Computed values

| crystal | space group | case | functional | remark | result |
|---|---|---|---|---|---|
| Mn2CrGeS6 | R3 | - | PBEsol | - | lowest zone-centre optic mode frequency (negative when imaginary) 130.4 cm⁻¹ |
| Ti2FeCu | P4/mmm | - | r2SCAN | - | Debye temperature derived from elastic moduli 424.8 K |
| RePd6Au2 | C2/m | -0.5% (010) biaxial strain | PET-OMat-S (machine-learned potential) | - | volume per atom 16 Å³ per atom |
| CuMn2Se4 | Fd-3m | AFM ↑↑↓↓ | HSE06 | - | max. atomic spin moment ms 3.798 μ_B |
| Lu3Co2Zn | P4/mmm | - | PBEsol | - | volume per atom 18 Å³ per atom |
| AgCoCl3 | Cmc2_1 | - | PET-OMat-S+D3(BJ) (machine-learned potential) | without LO-TO splitting | highest Γ-point phonon frequency 323 cm⁻¹ |
| Cr6SnSi | P-3 | - | PET-OMat-S (machine-learned potential) | - | heat of formation 0.0 eV/atom |
| Ba2Li6In | P-3m1 | -1.5% strain applied along the [0001] axis | LDA | doubtful: the k-mesh, or the interpolation on it, may be too coarse | near-Fermi-level density of states (DOS, window half-width ≈ 0.2 eV) 0.677 states/eV per atom; elastic strain energy 0.284 meV/atom; longitudinal stress in uniaxial tension (+) or compression (−) -0.169 GPa |
| PtRu8 | I4/mmm | - | PBEsol | - | volume per atom 14 Å³ per atom |
| PbCd4Te5 | R3m | - | PBEsol | - | volume per atom 36 Å³ per atom |
| Pb3Hg4STe6 | R3m | - | r2SCAN | - | volume per atom 39 Å³ per atom |
| Mg2SnS4 | I-42m | - | BLYP+D3(BJ) | - | bulk modulus B 35 GPa |
| Pt3Mn4 | R3 | - | HSE06 | not the ground state | near-Fermi-level density of states (DOS, window half-width ≈ 0.2 eV) 0.397 states/eV per atom; spin polarisation of the electronic states near the Fermi level -29.09 %; max. atomic spin moment ms 4.405 μ_B |
| In2GaAlN4 | P3m1 | - | PBEsol | - | computed energy band gap 0.4 eV |
| As5P | - | sheet, +0.75% biaxial strain in its plane | HSE06 | doubtful | CBM depth below vacuum 3.5 eV |
| AuSi4As2 | C2/m | - | HSE03+SOC | - | near-Fermi-level density of states (DOS, window half-width ≈ 0.2 eV) 0.257 states/eV per atom |